Computed values

PdSn4 (Ccce, No. 68) / PBE / longest Pd–neighbour distance in the first coordination sphere: 2.841 Å
HfTi5N6 (C2/m) / LAK / D(E) averaged from about 0.4 eV below to about 0.4 eV above EF: 0.426 states/eV per atom
AlBNSb (P3m1, No. 156), in the AlBNAs lattice / LDA / D(E) averaged from about 0.2 eV below to about 0.2 eV above EF: 0.273 states/eV per atom
AlC2N (P2221) / SevenNet-0 (machine-learned potential) / ΘD (elastic): 896.7 K
Al4Zr3C6 (R-3m, No. 166) / PBEsol / D(E) averaged from about 0.4 eV below to about 0.4 eV above EF: 0.156 states/eV per atom
AgCuSn (I4mm, No. 107), under an applied pressure of 16 GPa / PET-OMat-S (machine-learned potential) / V/N: 15.8 Å3/atom
Ti2V2WMo (C2/m) / PBE / D(E) averaged from about 0.2 eV below to about 0.2 eV above EF: 1.250 states/eV per atom / Hill-averaged shear modulus GH: 51.76 GPa / VRH Young's modulus: 141.6 GPa
MgZn2O3 (P3m1, No. 156) / PBEsol / calculated density: 4.756 g cm⁻³ / average nearest-neighbor distance ⟨dNN⟩: 1.970 Å / cell length a: 3.252 Å / lattice parameter c: 15.48 Å / average Mg-site bond length (4 nearest neighbors): 1.968 Å
Cu (copper) / PBEsol / D(E) averaged from about 0.2 eV below to about 0.2 eV above EF: 0.296 states/eV per atom / Fermi velocity averaged over the Fermi surface: 10.99 10⁵ m/s / Hill-averaged shear modulus GH: 58.80 GPa / VRH Young's modulus: 157.7 GPa / C11: 205.5 GPa / C12: 145.5 GPa; vs measured: shear modulus = 48.3 GPa (fcc), Young's modulus = 130 GPa (fcc), C11 = 168.4 GPa (fcc), C12 = 122 GPa (cubic, single crystal, 298 K, adiabatic)
HfSi4C5 (P3m1) / revTPSS / calculated minimum vertical band gap: 1.360 eV
PtCu6 (R-3m, No. 166), under an applied pressure of 10 GPa / PBEsol / D(E) averaged from about 0.2 eV below to about 0.2 eV above EF: 0.314 states/eV per atom
cubic perovskite calcium ruthenium trioxide / PBEsol / D(E) averaged from about 0.2 eV below to about 0.2 eV above EF: 0.612 states/eV per atom / near-EF spin polarization: 13.68 % / maximum spin magnetic moment on a single atom: 0.954 Bohr magnetons